DFT results

| formula | system | method | remark | energy of formation of a Si vacancy [eV] | SIA formation energy of Si [eV] |
|---|---|---|---|---|---|
| Si self-diffusion along the Σ3 (112)[1-10] symmetric tilt grain boundary in diamond-cubic Si | charge 0 | DFT-r2SCAN | not checked against measurements | 3.35 | 2.43 |